r²SCAN+rVV10 run on Sr2In2S3 in I213, (301) surface finished: surface energy = 0.6 J/m2
r²SCAN run on (112)-oriented CsCdIn2As3 surface in P42/mmc, No. 131 finished: surface energy = 0.3 J/m2
r²SCAN run on (100)-oriented BaBeO2 surface in Cmcm, No. 63 finished: surface energy = 0.3 J/m2
r²SCAN run on (10-10)-oriented Ta3Au surface in R-3m, No. 166 finished: surface energy = 2.4 J/m2
r²SCAN+rVV10 run on (0001)-oriented BSF surface in P3c1, No. 158 finished: surface energy = 0.2 J/m2
r²SCAN run on (001)-oriented Al5Si18C20PN4 surface in P1, No. 1 (remark: may be polar) finished: surface energy = 3.5 J/m2
r²SCAN+rVV10 run on (0001)-oriented MoTeSe surface in P-3m1, No. 164 finished: surface energy = 0.2 J/m2
r²SCAN run on (112)-oriented WPt3 surface in I4/mmm, No. 139 finished: surface energy = 2.0 J/m2
r²SCAN+rVV10 run on (010)-oriented ordered In0.5Ga0.5I2 surface in Pnna, No. 52 finished: surface energy = 0.2 J/m2
r²SCAN run on (11-20)-oriented Zn8Al7SbAs8S8 surface in R3m, No. 160 finished: surface energy = 0.5 J/m2
r²SCAN run on LiGeB6 in Cmce, (120) surface finished: surface energy = 2.5 J/m2
r²SCAN run on LuHf2ZrN5 in Cm, (010) surface finished: surface energy = 1.6 J/m2
r²SCAN run on Mg5Ta4O15 in P1, (101) surface finished: surface energy = 1.2 J/m2
r²SCAN run on (11-1)-oriented Ga15PbSnSb15 surface in Cm, No. 8 finished: surface energy = 0.6 J/m2
r²SCAN run on (10-10)-oriented ScCuBe3Zn surface in P-6m2, No. 187 finished: surface energy = 1.8 J/m2
r²SCAN run on (310)-oriented Tb2MgS4 surface in Fd-3m, No. 227 finished: surface energy = 0.8 J/m2